formula  space group  method  Tc (iso. Eliashberg, r2SCAN) [K]
TiC4  R-3m  isotropic Eliashberg theory in r²SCAN  0.6
LaBi2  C2/m, No. 12  isotropic Eliashberg theory in r²SCAN  0.4
Nb2ReRu  Fm-3m, No. 225  isotropic Eliashberg theory in r²SCAN  12.9
TaPdPt2  Pmmn, No. 59  isotropic Eliashberg theory in r²SCAN  0.0
AcZn2  Imma, No. 74  isotropic Eliashberg theory in r²SCAN  6.3
NdSb2  Cmce  isotropic Eliashberg theory in r²SCAN  0.0
NdRhGe3  I4mm, No. 107  isotropic Eliashberg theory in r²SCAN  0.4
TlBaCu4Se4  Cmmm  isotropic Eliashberg theory in r²SCAN  0.0